Simulation summary

MACE-MPA-0 (machine-learned potential) gives SiO2 (C2/m) an energy relative to the anatase structure of 27.20 meV/atom.